Simulation summary

Crystal & Symmetry & Case & Functional & Remark & Result & measured \\
\hline
ScSiSe₃ & - & thallium-on-silicon substitution in a sheet, 1 in 8 & HSE06 hybrid DFT & - & substitution energy 2.22 eV & - \\
Au₆Ag₁₅Zn₁₀Ni₂ & P1, triclinic & far pair & DFT (PBEsol) & doubtful & interaction energy of the pair (negative for attraction) 0.059 eV & - \\
PtAgCu₃ & I4mm, tetragonal & neutral hydrogen interstitial, 25-atom cell & r2SCAN+SOC & doubtful & density of states within about 0.4 eV of the Fermi level 0.358 states/eV per atom & - \\
ordered LaAl₀.₅Ga₀.₅ & Cmcm, orthorhombic & - & DFT (PBEsol) & - & energy of formation -0.53 eV/atom & - \\
BaNi₂Si & - & thin film exposing the (100) face, about 10 Å thick, with Ca for the outermost Ba & HSE06 hybrid DFT & - & theoretical band gap 0.00 eV & - \\
ordered Cd₀.₈Zn₀.₂Se & R3m, rhombohedral & - & DFT (PBEsol) & - & energy of formation -0.57 eV/atom & - \\
ordered MoSe₁.₆Te₀.₄ & Cm, monoclinic & two-dimensional structure, 2 layers & rVV10 & - & electron affinity 4.05 eV & - \\
PdAuSnBi & P3m1 & (11-20) surface, 4.3 Å film & r2SCAN meta-GGA & - & work function 4.04 eV & - \\
SrLaIn & P6₃/mmc, hexagonal & neutral antisite indium on the strontium sublattice, 36-atom cell, from the pure elements & HSE06 hybrid DFT & doubtful: it includes the strain energy of another functional's geometry & defect formation energy -0.19 eV & - \\
Cs₄CrSe₄ & I4̄2m, tetragonal & - & HSE06 hybrid DFT & - & energy of formation -1.06 eV/atom & - \\
A15 V₃Sb & Pm3̄n, cubic & bismuth-on-antimony substitution, 1 in 8 & PET-MAD-S 1.6 (machine-learned potential) & - & substitution energy 1.42 eV & - \\
BaSr₂Mg & C2/m, monoclinic & silver-on-magnesium substitution, 1 in 8 & HSE06 hybrid DFT & - & density of states within about 0.4 eV of the Fermi level 0.920 states/eV per atom & - \\
NbRhPtCu & I4̄m2, tetragonal & - & DFT (PBEsol) & - & volume 14.2 Å³/atom & - \\
CrMnRuAs & F4̄3m, cubic & - & HSE06 hybrid DFT & doubtful & density of states within about 0.2 eV of the Fermi level 0.189 states/eV per atom; spin polarisation near the Fermi level -26.32 %; largest spin moment on one atom 4.131 μB & - \\
ordered ZnSe₀.₁₂₅Te₀.₈₇₅ & Cm, monoclinic & - & r2SCAN meta-GGA & - & lattice constant a 14.07 Å; lattice constant b 8.547 Å; lattice constant c 10.21 Å & - \\
Pd₅Ag & P4/mmm, tetragonal & neutral oxygen interstitial, 54-atom cell & r2SCAN+D3(BJ) & - & density of states within about 0.4 eV of the Fermi level 1.314 states/eV per atom & - \\
Al2S3 & R-3c & - & PET-MAD-S 1.6 (machine-learned potential) & - & volume 17.3 Å³/atom & - \\
ZnBi₂F₁₂ & - & neutral fluorine vacancy (site 3 of 6) in a sheet, 30-atom cell, from the pure elements & DFT (PBEsol) & - & defect formation energy 1.75 eV & - \\
Zr₆RhSb₂ & P31m, trigonal & neutral hydrogen interstitial, 27-atom cell, from the pure elements & DFT (PBEsol) & - & defect formation energy -0.70 eV & - \\
TaCo₂B₄(001) & Immm, orthorhombic & 12.4 Å film & HISS & - & work function 5.51 eV & - \\
copper zinc silicon selenide (Cu₂ZnSiSe₄) & Pmn2₁, orthorhombic & nickel-on-silicon substitution, 1 in 4 & HSE06 hybrid DFT & - & theoretical widest gap near the Fermi level 0.527 eV; theoretical gap between filled and empty levels 0.000 eV; net spin moment of the cell 2.002 μB; largest spin moment on one atom 1.435 μB & undoped Cu2ZnSiSe4 (wurtz-stannite, Pmn21): band gap 2.2 eV (indirect, E parallel to c, extrapolated to 0 K) \\
CsLiHgF₆(112̄0) & P312, trigonal & 10.9 Å film & DFT (PBEsol) & doubtful: the cells may differ in a second way, such as a distortion that only some of them made, so their differences needn't come from the stated change & electron affinity 7.50 eV & - \\
Sc₂ZrGaN & P4/mmm, tetragonal & - & r2SCAN+SOC & - & density of states within about 0.4 eV of the Fermi level 0.491 states/eV per atom & - \\
IrRh2Al8 & P1 & neutral Al vacancy (site 4 of 8), 33-atom cell & PBEsol+DMFT & - & largest lasting moment of a d shell in the paramagnet 0.044 μB; largest instantaneous moment of a d shell 1.116 μB & - \\